Task: estimate the WC result for the (11-20) facet of Ba2AuN (R-3m, No. 166) (10.0 Å film).
Answer: ionisation energy 2.1 eV

Task: estimate the DFT-HSE06 result for a (100) slab of VSiSb (P4/nmm, no. 129) (film thickness 7.0 Å).
Answer: DOS near E<sub>F</sub> (about ±0.2 eV) 0.165 states/eV per atom, spin polarisation near the Fermi level -71.68 % and largest atomic spin magnetic moment 2.012 μB

Task: estimate the DFT-HSE06 result for a (100) slab of LaRhNiSnSb (P4/nmm, no. 129) (film thickness 6.6 Å).
Answer: electron work function 4.0 eV

Task: estimate the DFT-PBEsol result for SrCu (Pnma).
Answer: DOS near E<sub>F</sub> (about ±0.4 eV) 0.553 states/eV per atom

Task: estimate the HISS+SOC result for a (100) slab of D022 WNi<sub>3</sub> (film thickness 3.5 Å).
Answer: calculated band gap 0.0 eV

Task: estimate the DFT-r2SCAN result for a neutral hafnium-site vacancy (V<sub>Hf</sub>) (site 2 of 2) in ordered Hf<sub>0.75</sub>Ti<sub>0.25</sub>N (P4/mmm, no. 123) (simulation box of 32 atoms).
Answer: average outward movement of the atoms coordinating the defect site 0.081 Å and max. displacement of host atoms 0.105 Å

Q: What does PBEsol+DMFT give for aluminum on the gallium site (Al<sub>Ga</sub>) in MnRuCoGa (F-43m, no. 216) (1-in-8 replacement)?
A: The maximum long-time d-shell magnetic moment in the paramagnetic phase is 3.285 μB and the largest equal-time local magnetic moment of any d shell is 3.509 μB.

Task: estimate the DFT-PBEsol result for silver on the magnesium site (Ag<sub>Mg</sub>) in BaMgGa (P4/nmm, no. 129) (1-in-8 replacement).
Answer: DOS near E<sub>F</sub> (about ±0.4 eV) 0.758 states/eV per atom

Task: estimate the r²SCAN+SOC result for a neutral germanium-site vacancy (V<sub>Ge</sub>) (site 1 of 3) in La<sub>2</sub>Pd<sub>3</sub>RuGe<sub>4</sub> (P-4m2, no. 115) (30-site supercell, all Δμ = 0 relative to the elemental phases) (remark: doubtful: it includes the strain energy of another functional's geometry).
Answer: formation energy 1.1 eV

Q: What does DFT-HSE06 give for the (10-10) surface of Mg3Y3Pd2Au (P-62m) (12.9 Å film)?
A: The calculated band gap is 0.0 eV.

Q: What does DFT-PBEsol give for CaLa<sub>2</sub>RhO<sub>6</sub> (R-3, no. 148)?
A: The DOS near E<sub>F</sub> (about ±0.4 eV) is 0.469 states/eV per atom, the spin polarisation near the Fermi level is -44.58 % and the largest atomic spin magnetic moment is 0.539 μB.

Q: What does r²SCAN+rVV10 give for cadmium on the lanthanum site (Cd<sub>La</sub>) in rhombohedral lanthanum gallate (R-3c, no. 167) (1-in-8 replacement) (remark: doubtful)?
A: The total magnetic moment per cell is 0.923 μB.

Task: estimate the DFT-HSE06 result for a (001) slab of ordered Sc<sub>0.6</sub>Ga<sub>0.4</sub>N (Immm, no. 71) (film thickness 7.7 Å).
Answer: average distance from each atom to its closest neighbor 2.084 Å, film thickness (nucleus to nucleus) 5.967 Å and minimum nearest-neighbour distance 2.035 Å

Q: What does DFT-PBEsol give for a (100) film of CoSn2 (about 13 Å thick, with Ge for the outermost Sn)?
A: The DOS near E<sub>F</sub> (about ±0.2 eV) is 0.642 states/eV per atom.

Task: estimate the rVV10 result for CrAlSe<sub>3</sub> (Cmc2<sub>1</sub>, no. 36).
Answer: magnetic moment 0.6 μB per atom

Task: estimate the r²SCAN+SOC result for a (100) slab of Mg<sub>2</sub>Pd<sub>5</sub>Al (Pbam, no. 55) (film thickness 5.4 Å).
Answer: DOS near E<sub>F</sub> (about ±0.2 eV) 0.357 states/eV per atom

Q: What does DFT-HSE06 give for a (110) slab of TaSe<sub>4</sub> (P4/mcc, no. 124) (film thickness 8.3 Å) (remark: doubtful)?
A: The DOS near E<sub>F</sub> (about ±0.2 eV) is 0.258 states/eV per atom.

Q: What does DFT-HSE06 give for the neutral gallium self-interstitial (Ga<sub>i</sub>) in Ga<sub>3</sub>Al<sub>4</sub>P<sub>2</sub>As<sub>5</sub> (R3m, no. 160) (simulation box of 56 atoms)?
A: The calculated largest energy gap near the Fermi level is 1.102 eV and the calculated ε(lowest unoccupied) − ε(highest occupied) is 0.000 eV.

Task: estimate the DFT-PBEsol result for a neutral sodium-site vacancy (V<sub>Na</sub>) (site 1 of 2) in Na<sub>2</sub>CdGeSe<sub>4</sub> (I-4, no. 82) (simulation box of 32 atoms).
Answer: average outward movement of the atoms coordinating the defect site -0.252 Å and max. displacement of host atoms 0.701 Å

Q: What does DFT-HSE06 give for the (100) surface of Ti2Ag (I4/mmm) (7.3 Å film)?
A: The calculated band gap is 0.0 eV.

Task: estimate the DFT-r2SCAN result for CsPbTlBr<sub>6</sub> (P312, no. 149).
Answer: electron effective mass 1.43 m_0

Task: estimate the PET-MAD-S 1.6+D3(BJ) (machine-learned potential) result for a (010) slab of lanthanum diarsenide (P2<sub>1</sub>/c, no. 14) (film thickness 6.8 Å).
Answer: surface energy γ 0.8 J/m^2

Task: estimate the r²SCAN+D3(BJ)-ATM result for titanium on the gallium site (Ti<sub>Ga</sub>) in gallium nitride (1-in-24 replacement) (remark: doubtful: the k-mesh, or the interpolation on it, may be too coarse).
Answer: total magnetic moment per cell 0.926 μB and largest atomic spin magnetic moment 0.648 μB

Task: estimate the HISS result for a (001) slab of RbBeI<sub>3</sub> (C2/m, no. 12) (film thickness 18.0 Å).
Answer: calculated direct gap E<sub>g</sub>,dir 5.383 eV